1. Ru2NiSrO8 [C2/m, monoclinic]: DFT-r2SCAN AFM–PM transition temperature TN 176 K, mean-field estimate of the ordering temperature 345 K, θCW -328 K, spin-wave bandwidth 161 meV, maximum magnon propagation speed 12 km s⁻¹, minimum magnon velocity v_min 4.5 km s⁻¹
2. LaPdAl4 [Pmma]: DFT-r2SCAN unscreened Drude plasma energy 3.01 eV, minimum unscreened ħω_p over polarizations 2.59 eV, lowest plasmon energy ħω_pl 14.28 eV, solar absorptance of an opaque sample 40 %, visible transmittance T_vis at a film thickness of 10 nm 15 %, energy width ΔE of the hyperbolic window 0.00 eV
3. Ba3TlI2 [Immm, orthorhombic]: r2SCAN+rVV10 formation energy from the elements -1.27 eV atom⁻¹
4. Ni3CoLa4 [Pmm2, orthorhombic]: DFT-r2SCAN Ni 3d orbital occupancy per atom 8.9, EF-referenced center of mass of the occupied Ni 3d partial DOS -1.79 eV
5. Ca2Rh3Ir2B4 [Fmmm]: DFT-r2SCAN reflectance at 450 nm 45 %, reflectance at 550 nm 48 %, reflectance at 633 nm 52 %, reflectance at 650 nm 53 %
6. TiMnAl2 [Cmcm]: DFT-r2SCAN net magnetization 0.48 T, spin polarization P at the Fermi energy -28 %
7. strontium lutetium oxide [Fd-3m, cubic]: DFT-r2SCAN stiffness coefficient c11 157 GPa, stiffness coefficient c12 109 GPa, stiffness coefficient c44 61.0 GPa
8. GaPt2La2 [C2/c, monoclinic]: DFT-r2SCAN computed SOC-corrected band gap 0.00 eV